Calculations on a neutral oxygen interstitial (O_i) in Al1 C2 Ta2 Zr1 (P63/mmc) (48 atoms per supercell) with r2SCAN meta-GGA yield a max. displacement of host atoms of 0.107 Å. Calculations on a neutral oxygen interstitial (O_i) in As3 In4 Sb1 (P1) (32 atoms per supercell) with r2SCAN meta-GGA yield a max. displacement of host atoms of 0.493 Å. Calculations on a neutral vanadium vacancy (Vac_V) (next to 1 V) in Nb3 Sn2 V4 (P-3m1) (36 atoms per supercell) with r2SCAN meta-GGA (remark: doubtful: the cells may be in different spin or electronic states, so their differences needn't come from the stated change) yield a max. displacement of host atoms of 0.181 Å. Calculations on a neutral hydrogen interstitial (H_i) in Te1 Ti2 (I4/mmm) (27 atoms per supercell) with r2SCAN meta-GGA yield a max. displacement of host atoms of 0.052 Å. Calculations on a neutral Se interstitial in Pb4SSe3 (P4/mmm) (32-atom cell) with r2SCAN meta-GGA yield a max. displacement of host atoms of 1.147 Å. With r2SCAN meta-GGA, we obtain for a neutral gallium self-interstitial (Ga_i) in silver gallium ditelluride (P-4m2) (32 atoms per supercell) a max. displacement of host atoms of 0.116 Å. With r2SCAN meta-GGA, we obtain for a neutral hydrogen interstitial (H_i) in Ni3 Pt1 (Cmmm) (32 atoms per supercell) a max. displacement of host atoms of 0.042 Å. Calculations on a neutral hydrogen interstitial (H_i) in Ag1 Pt5 Si1 (P4/mmm) (28 atoms per supercell) with r2SCAN meta-GGA yield a max. displacement of host atoms of 0.051 Å. Calculations on a neutral silver vacancy (V_Ag) in Ag3 Na1 S2 (Fd-3m) (24 atoms per supercell) with r2SCAN meta-GGA yield a max. displacement of host atoms of 0.974 Å. With r2SCAN meta-GGA, we obtain for a neutral O interstitial in Pt5Cu7 (C2/m) (36-atom cell) a max. displacement of host atoms of 0.332 Å. With r2SCAN meta-GGA, we obtain for a neutral Sn interstitial in Ba2ZrSnO6 (P4/mmm) (30-atom cell) a max. displacement of host atoms of 0.803 Å. With r2SCAN meta-GGA, we obtain for neutral hafnium on the gallium site (Hf_Ga) in C1 Ga1 Hf2 (R3m) (28 atoms per supercell) a max. displacement of host atoms of 0.169 Å. Calculations on a neutral carbon interstitial (C_i) in Cr3 Fe1 Mo2 (R-3m) (24 atoms per supercell) with DFT (PBEsol) yield a max. displacement of host atoms of 0.564 Å. Calculations on a neutral iron vacancy (V_Fe) in Ba3 Fe2 O9 Sr1 (P-3m1) (45 atoms per supercell) with r2SCAN meta-GGA (remark: not the ground state) yield a max. displacement of host atoms of 0.397 Å. Calculations on a neutral Ga interstitial in Ca2ZnGa4Al3 (P-4m2) (30-atom cell) with r2SCAN meta-GGA yield a max. displacement of host atoms of 1.127 Å. Calculations on a neutral selenium self-interstitial (Se_i) in Ag2 As1 Se4 Sn1 (P1) (32 atoms per supercell) with r2SCAN meta-GGA yield a max. displacement of host atoms of 1.128 Å. Calculations on a neutral gallium self-interstitial (Ga_i) in B1 Ga4 N1 P4 (Cm) (30 atoms per supercell) with r2SCAN meta-GGA yield a max. displacement of host atoms of 1.428 Å. With r2SCAN meta-GGA, we obtain for a neutral Ga interstitial in La2IrPt3Ga4 (P-4m2) (30-atom cell) a max. displacement of host atoms of 2.288 Å. With r2SCAN meta-GGA, we obtain for a neutral sodium self-interstitial (Na_i) in F6 Na1 Pt1 Rb1 (P312) (27 atoms per supercell) a max. displacement of host atoms of 0.256 Å. Calculations on a neutral zirconium self-interstitial (Zr_i) in As1 Pd5 Zr1 (P4/mmm) (28 atoms per supercell) with r2SCAN meta-GGA yield a max. displacement of host atoms of 0.119 Å. With HSE06 hybrid DFT, we obtain for a neutral oxygen self-interstitial (O_i) in Ca1 Ga4 O8 Sr1 (Imm2) (28 atoms per supercell) a max. displacement of host atoms of 0.918 Å. With r2SCAN meta-GGA, we obtain for a neutral aluminum vacancy (V_Al) in Al2 Y3 (P4/mbm) (30 atoms per supercell) a max. displacement of host atoms of 0.146 Å. Calculations on a neutral nitrogen interstitial (N_i) in Hg1 Sb2 (P-3m1) (27 atoms per supercell) with r2SCAN meta-GGA yield a max. displacement of host atoms of 1.255 Å. With r2SCAN meta-GGA, we obtain for a neutral oxygen interstitial (O_i) in Cu2 Ir1 Mg1 (P4/mmm) (32 atoms per supercell) a max. displacement of host atoms of 0.244 Å. With r2SCAN meta-GGA, we obtain for a neutral He interstitial in Cd2Sn2AsSb3 (C2) (32-atom cell) a max. displacement of host atoms of 0.082 Å. With r2SCAN meta-GGA, we obtain for a neutral argon interstitial (Ar_i) in Ga1 Mg1 Zn1 (C2/m) (24 atoms per supercell) a max. displacement of host atoms of 1.187 Å. Calculations on a neutral hydrogen interstitial (H_i) in La1 Mg1 Pd1 Si2 (I-4m2) (25 atoms per supercell) with r2SCAN meta-GGA yield a max. displacement of host atoms of 0.082 Å. With r2SCAN meta-GGA, we obtain for a neutral Ga interstitial in Ba2In5Ga3 (P-4m2) (30-atom cell) (remark: doubtful: the result may have an error that comes from the set-up or the analysis) a max. displacement of host atoms of 1.805 Å. Calculations on a neutral Cu interstitial in BaAlGeF (P4/nmm) (32-atom cell) with r2SCAN meta-GGA yield a max. displacement of host atoms of 0.442 Å. With r2SCAN meta-GGA, we obtain for a neutral hydrogen interstitial (H_i) in As3 Ga6 N1 P2 (C2) (36 atoms per supercell) a max. displacement of host atoms of 0.835 Å. Calculations on a neutral oxygen interstitial (O_i) in Ge8 S3 Se5 (P1) (32 atoms per supercell) with r²SCAN+rVV10 yield a max. displacement of host atoms of 0.630 Å. With r2SCAN meta-GGA, we obtain for a neutral nitrogen interstitial (N_i) in Al3 Ga1 Pd4 (R3) (32 atoms per supercell) a max. displacement of host atoms of 0.348 Å.